At the DFT-LDA level, hafnium zirconate in Cmmm (remark: doubtful: it includes the strain energy of another functional's geometry) shows a relative energy vs. the Pban polymorph of 51.59 meV atom⁻¹.